[LC-ωPBE-D3(BJ)/SMD//B3LYP-D4 with no outer waters] aqueous [MoOF(OH)3(H2O)]⁻ + HF ⇌ [MoOF2(OH)2]⁻ + 2 H2O (remark: not checked against measurements, and ωB97M-V/SMD's mean absolute error on binding constants is 9.3 log units): base-10 logarithm of the equilibrium constant at 25 °C = 10.9
[ωB97M-V/SMD//B3LYP-D4 with 12 explicit outer waters] the aqueous equilibrium [Mo(OH)4(H2O)2] + H3PO4 ⇌ [MoO(HPO4)(H2O)4] + H2O, ligand, in any protonation state: phosphate (remark: not checked against measurements, and ωB97M-V/SMD's mean absolute error on binding constants is 2.5 log units): base-10 logarithm of the equilibrium constant at 25 °C = 5.2, standard reaction free energy ΔG° at 25 °C = -29.8 kJ mol⁻¹